Simulation summary

| compound | symmetry | functional | nearest-neighbour U–S distance [Å] | nearest-neighbour Ba–S distance [Å] | nearest-neighbour Rb–S distance [Å] |
|---|---|---|---|---|---|
| Ba2Rb2S6U | C2/m, monoclinic | r²SCAN+rVV10 | 2.56 | 3.10 | 3.30 |